## monoclinic O6SbScSr2 (11-3) surface
r²SCAN results
surface energy: 1.48 J/m²

## Nb4Ru in R-3m, (10-10) surface
r²SCAN results
surface energy: 2.69 J/m²